Computed values

At the HSE level, SiGe3N4O2 (P1) (+1.5% biaxial strain in the (001) plane) (remark: doubtful: two programs disagree under PBEsol) shows a ΔE vs. the undeformed cell of 4.342 meV atom⁻¹.